Calculated properties

1. carborundum (SiC) in P6$_{3}$mc, interstitial H at the Si core of the Frank partial of vacancy type, 4H polytype, b = 1/4[0001], ξ along ⟨11-20⟩, faulted (0001) plane, lowest-energy core among those searched, 12.3 Å line length per defect: r2SCAN distance between hydrogen and its closest atom in the bulk, charge +1 1.11 angstrom, q_Löwdin(H), bulk, defect charge +1 0.26 e